Computed values

According to HSE12s, a neutral P interstitial in In4N3P in Pm (32-atom cell) (remark: doubtful) has a calculated largest gap near EF of 0.557 eV. According to HSE06, P substituting for O (site 10 of 10) in BaTa6O16 in Amm2 (3.12% P) has a calculated largest gap near EF of 1.993 eV, a calculated electronic gap between occupied and empty levels of 1.993 eV, a total magnetic moment per cell of 1 μ_B and a largest local spin magnetic moment μ_spin of 0.554 μ_B. At the DD-r2SCANH level, the point defect Cd_i (q = 0) in MgCdZn6O8 in No. 6 (32-atom cell) (remark: doubtful) shows a calculated largest gap near EF of 1.530 eV. According to HSE06, NaBa4B3N6 in No. 229 has a calculated largest gap near EF of 3.208 eV and a calculated electronic gap between occupied and empty levels of 3.208 eV. According to HISS, substitutional vanadium on the Ni site in trirutile nickel tantalate (1 in 4) has a calculated largest gap near EF of 2.586 eV, a calculated electronic gap between occupied and empty levels of 2.091 eV, a total magnetic moment per cell of 9 μ_B and a largest local spin magnetic moment μ_spin of 2.345 μ_B. At the HSE06 level, the point defect Sc_Ta in orthorhombic lanthanum tantalate (1 in 4) shows a calculated largest gap near EF of 2.182 eV, a calculated electronic gap between occupied and empty levels of 1.990 eV, a total magnetic moment per cell of 2 μ_B and a largest local spin magnetic moment μ_spin of 0.816 μ_B. At the DD-RSH-CAM level, phenacite-type germanium nitride shows a calculated largest gap near EF of 4.586 eV and a calculated electronic gap between occupied and empty levels of 4.586 eV. At the TASK level, the point defect Lu_Te (3-fold site) in β-arsenic telluride in No. 166 (1 in 21) shows a calculated largest gap near EF of 0.618 eV and a calculated electronic gap between occupied and empty levels of 0.000 eV. Measurements on undoped As2Te3 (C2/m) find a band gap of 1.0 eV (298 K).